At the hybrid DFT (HSE06) level, BaMgSi (space group Pnma) shows a calculated bandgap of 0.36 eV.